Simulation summary

Q: What does HISS give for tetragonal As₄BaIn₄Sr₃ (space group I4mm)?
A: The D(E) averaged from about 0.4 eV below to about 0.4 eV above EF is 0.191 states/eV per atom.

Task: estimate the OFR2 result for tetragonal NiPdSc₂ (space group P4/mmm) (3:3 superlattice).
Answer: D(E) averaged from about 0.4 eV below to about 0.4 eV above EF 0.695 states/eV per atom

Task: estimate the TPSS result for tetragonal AlAuHf₂ (space group I4/mmm).
Answer: D(E) averaged from about 0.4 eV below to about 0.4 eV above EF 0.824 states/eV per atom

Task: estimate the DFT-HSE06 result for rhombohedral As₂BiSbSc₄ (space group R3̄m) (1:1 superlattice).
Answer: D(E) averaged from about 0.4 eV below to about 0.4 eV above EF 0.148 states/eV per atom

Q: What does WC give for monoclinic Al₆AsN₃P₂ (space group Pm)?
A: The D(E) averaged from about 0.4 eV below to about 0.4 eV above EF is 0.048 states/eV per atom.

Q: What does TM give for tetragonal SnTi₆Zn (space group P4/mmm) (1:1 superlattice)?
A: The D(E) averaged from about 0.4 eV below to about 0.4 eV above EF is 1.286 states/eV per atom.

Task: estimate the DFT-PBEsol result for rhombohedral Hf₄IrNi₂Zn (space group R3̄m).
Answer: D(E) averaged from about 0.4 eV below to about 0.4 eV above EF 0.646 states/eV per atom

Q: What does DFT-r2SCAN give for hexagonal PtTe (space group P6₃/mmc)?
A: The D(E) averaged from about 0.4 eV below to about 0.4 eV above EF is 0.533 states/eV per atom.